First-principles data

Pt/Ir(111) surface | Our DFT code (PBE) | d-band center relative to the Fermi level: -2.69 eV | lowest exchange energy E<sub>ex</sub> with the second layer: 0.48 eV | OH adsorption energy minus the scaling prediction: 0.11 eV | ORR overpotential η<sub>ORR</sub>: 0.660 V
Cu3Rh/Rh(111) at +1.5% strain | RPBE | d-band center relative to the Fermi level: -1.99 eV | lowest exchange energy E<sub>ex</sub> with the second layer: 0.47 eV | OH adsorption energy minus the scaling prediction: -0.17 eV
layer of Rh<sub>3</sub>Cu on the (0001) face of ruthenium (strain −1.7%, temperature 250 °C) | VASP (RPBE) | d-band center relative to the Fermi level: -1.77 eV | lowest exchange energy E<sub>ex</sub> with the second layer: 0.47 eV | E<sub>ads</sub>(CO): -1.51 eV | C–O stretching wavenumber of CO adsorbed at a top site: 2030 cm-1
Pt/Ru(0001) with an interlayer of Rh and −0.4% strain on the slab | RPBE | d-band center relative to the Fermi level: -2.45 eV | lowest exchange energy E<sub>ex</sub> with the second layer: 0.57 eV | OH adsorption energy minus the scaling prediction: 0.25 eV
Pd/Ru/Ir(111) | VASP (RPBE) | d-band center relative to the Fermi level: -2.13 eV | lowest exchange energy E<sub>ex</sub> with the second layer: 0.72 eV | OH adsorption energy minus the scaling prediction: -0.10 eV | ORR overpotential η<sub>ORR</sub>: 0.816 V
Pd overlayer on Pt/Au(111) held at 200 °C | RPBE | d-band center relative to the Fermi level: -1.58 eV | lowest exchange energy E<sub>ex</sub> with the second layer: -0.06 eV
Pt/Rh(111) at +2% strain, 100 °C | RPBE | d-band center relative to the Fermi level: -2.38 eV | lowest exchange energy E<sub>ex</sub> with the second layer: 0.40 eV
Pt/Os(0001) (ε = −1%, T = 150 °C) | Our DFT code (PBE) | d-band center relative to the Fermi level: -2.82 eV | lowest exchange energy E<sub>ex</sub> with the second layer: 0.80 eV | E<sub>ads</sub>(CO): -1.42 eV | metal–adsorbate stretching frequency of CO adsorbed atop: 481 cm-1 | C–O stretching wavenumber of CO adsorbed at a top site: 2072 cm-1
Pd/Ru(0001) surface | Our DFT code (PBE) | d-band center relative to the Fermi level: -2.34 eV | lowest exchange energy E<sub>ex</sub> with the second layer: 1.00 eV | OH adsorption energy minus the scaling prediction: -0.08 eV | ORR overpotential η<sub>ORR</sub>: 0.927 V
Pt(111) (ε = +1.6%) | VASP (RPBE) | d-band center relative to the Fermi level: -1.94 eV | lowest exchange energy E<sub>ex</sub> with the second layer: 0.00 eV | ORR overpotential η<sub>ORR</sub>: 0.691 V
Au<sub>3</sub>Cu/Pt/Au(111) at 200 °C | Our DFT code (PBE) | d-band center relative to the Fermi level: -2.92 eV | lowest exchange energy E<sub>ex</sub> with the second layer: -0.05 eV | C–O stretching wavenumber of CO adsorbed at a top site: 2068 cm-1 | desorption temp.: 286 K
Pd/Ru(0001) at 190 °C with an interlayer of Cu and −0.2% strain on the slab | RPBE | d-band center relative to the Fermi level: -1.96 eV | lowest exchange energy E<sub>ex</sub> with the second layer: -0.08 eV
layer of Pd<sub>3</sub>Au on the (111) face of palladium (strain −1%, temperature 50 °C) | RPBE | d-band center relative to the Fermi level: -1.75 eV | lowest exchange energy E<sub>ex</sub> with the second layer: 0.34 eV | E<sub>ads</sub>(CO): -1.56 eV
layer of Rh<sub>3</sub>Au on the (111) face of palladium (strain −1%, temperature 200 °C) | Our DFT code (PBE) | d-band center relative to the Fermi level: -1.64 eV | lowest exchange energy E<sub>ex</sub> with the second layer: -0.36 eV | C–O stretching wavenumber of CO adsorbed at a top site: 2037 cm-1 | desorption temp.: 635 K | degree of surface coverage by CO: 0.55 ML
Pt/Pd(111) with an interlayer of Ir and −1.5% strain on the slab | VASP (RPBE) | d-band center relative to the Fermi level: -2.35 eV | lowest exchange energy E<sub>ex</sub> with the second layer: 0.22 eV | OH adsorption energy minus the scaling prediction: 0.07 eV | ORR overpotential η<sub>ORR</sub>: 0.613 V
layer of Rh<sub>3</sub>Sn on the (111) face of rhodium (strain −2%, temperature 220 °C) | Our DFT code (PBE) | d-band center relative to the Fermi level: -2.03 eV | lowest exchange energy E<sub>ex</sub> with the second layer: 1.01 eV | E<sub>ads</sub>(CO): -1.46 eV | C–O stretching wavenumber of CO adsorbed at a top site: 2028 cm-1 | degree of surface coverage by CO: 0.50 ML
layer of Ir<sub>3</sub>Cu on the (111) face of iridium (strain +1%, temperature 250 °C) | RPBE | d-band center relative to the Fermi level: -1.92 eV | lowest exchange energy E<sub>ex</sub> with the second layer: 0.23 eV | E<sub>ads</sub>(CO): -1.91 eV
layer of Ag<sub>3</sub>Pd on the (111) face of silver (strain −1%, temperature 150 °C) | RPBE | d-band center relative to the Fermi level: -3.77 eV | lowest exchange energy E<sub>ex</sub> with the second layer: -0.22 eV
Pt<sub>3</sub>Rh-covered platinum (111) slab strained by −1% | Our DFT code (PBE) | d-band center relative to the Fermi level: -2.30 eV | lowest exchange energy E<sub>ex</sub> with the second layer: -0.33 eV | OH adsorption energy minus the scaling prediction: 0.20 eV | ORR overpotential η<sub>ORR</sub>: 0.990 V | hydrogen evolution reaction (HER) overpotential: 0.34 V
layer of Pt<sub>3</sub>Sn on the (111) face of platinum (strain +1.5%, temperature 160 °C) | VASP (RPBE) | d-band center relative to the Fermi level: -2.04 eV | lowest exchange energy E<sub>ex</sub> with the second layer: 0.23 eV | metal–adsorbate stretching frequency of CO adsorbed atop: 493 cm-1 | desorption temp.: 368 K | degree of surface coverage by CO: 0.26 ML
Cu/Ir(111) (ε = +2%, T = 0 °C) | RPBE | d-band center relative to the Fermi level: -2.09 eV | lowest exchange energy E<sub>ex</sub> with the second layer: 0.91 eV
Rh/Ir(111) at 50 °C with an interlayer of Ru and −1.5% strain on the slab | VASP (RPBE) | d-band center relative to the Fermi level: -1.94 eV | lowest exchange energy E<sub>ex</sub> with the second layer: 0.40 eV | E<sub>ads</sub>(CO): -1.37 eV | metal–adsorbate stretching frequency of CO adsorbed atop: 458 cm-1
Pt<sub>3</sub>Rh overlayer on Pd/Au(111) (+2% strain, 50 °C) | Our DFT code (PBE) | d-band center relative to the Fermi level: -1.81 eV | lowest exchange energy E<sub>ex</sub> with the second layer: -0.21 eV | E<sub>ads</sub>(CO): -2.25 eV | metal–adsorbate stretching frequency of CO adsorbed atop: 521 cm-1 | C–O stretching wavenumber of CO adsorbed at a top site: 2030 cm-1
Rh<sub>3</sub>Ag on Ir(111) | RPBE | d-band center relative to the Fermi level: -1.69 eV | lowest exchange energy E<sub>ex</sub> with the second layer: 0.27 eV | dissolution potential: 0.60 V
layer of Pt<sub>3</sub>Cu on the (111) face of iridium (strain −0.3%, temperature 180 °C) | VASP (RPBE) | d-band center relative to the Fermi level: -2.30 eV | lowest exchange energy E<sub>ex</sub> with the second layer: 0.22 eV | C–O stretching wavenumber of CO adsorbed at a top site: 2073 cm-1 | degree of surface coverage by CO: 0.25 ML
Pd(111) surface under +2% strain at 180 °C | Our DFT code (PBE) | d-band center relative to the Fermi level: -1.75 eV | lowest exchange energy E<sub>ex</sub> with the second layer: 0.00 eV | metal–adsorbate stretching frequency of CO adsorbed atop: 463 cm-1 | C–O stretching wavenumber of CO adsorbed at a top site: 2057 cm-1
Cu<sub>3</sub>Ru-covered rhodium (111) slab strained by −1% | Our DFT code (PBE) | d-band center relative to the Fermi level: -2.28 eV | lowest exchange energy E<sub>ex</sub> with the second layer: -0.56 eV | OH adsorption energy minus the scaling prediction: -0.13 eV | ORR overpotential η<sub>ORR</sub>: 1.77 V
Pt/Rh/Pd(111) at −2% strain, 150 °C | Our DFT code (PBE) | d-band center relative to the Fermi level: -2.55 eV | lowest exchange energy E<sub>ex</sub> with the second layer: 0.20 eV | metal–adsorbate stretching frequency of CO adsorbed atop: 497 cm-1 | desorption temp.: 434 K | degree of surface coverage by CO: 0.30 ML
Rh/Ir(111) (ε = −2%, T = 180 °C) | VASP (RPBE) | d-band center relative to the Fermi level: -1.88 eV | lowest exchange energy E<sub>ex</sub> with the second layer: -0.06 eV | E<sub>ads</sub>(CO): -1.55 eV | C–O stretching wavenumber of CO adsorbed at a top site: 2041 cm-1
layer of Ir<sub>3</sub>Ag on the (111) face of iridium (strain +2%, temperature 200 °C) | VASP (RPBE) | d-band center relative to the Fermi level: -1.77 eV | lowest exchange energy E<sub>ex</sub> with the second layer: 0.75 eV | C–O stretching wavenumber of CO adsorbed at a top site: 2032 cm-1 | degree of surface coverage by CO: 0.49 ML
Pt<sub>3</sub>Sn overlayer on Re/Pt(111) (−2% strain, 150 °C) | VASP (RPBE) | d-band center relative to the Fermi level: -2.79 eV | lowest exchange energy E<sub>ex</sub> with the second layer: 0.64 eV | E<sub>ads</sub>(CO): -0.569 eV | C–O stretching wavenumber of CO adsorbed at a top site: 2059 cm-1 | degree of surface coverage by CO: 0.00 ML
Ag3Cu/Pt/Au(111) at −0.2% strain, 190 °C | RPBE | d-band center relative to the Fermi level: -3.70 eV | lowest exchange energy E<sub>ex</sub> with the second layer: 0.05 eV | E<sub>ads</sub>(CO): -0.630 eV